Computed values

| Crystal | Symmetry | System | Method | Shortest distance from Ir to the nearest Ir [Å] | Shortest distance from Ir to the nearest Ni [Å] | Shortest distance from Ir to the nearest Si [Å] | Shortest distance from Ni to the nearest Ni [Å] | Shortest distance from Ni to the nearest Si [Å] | Shortest distance from Si to the nearest Si [Å] |
|---|---|---|---|---|---|---|---|---|---|
| NiSi | Pnma | randomly placed Ir atoms on Ni sites, 3.1 per 100 lattice sites, or 6% of the Ni sites | PBEsol | 2.77 | 2.65 | 2.32 | 2.61 | 2.20 | 2.58 |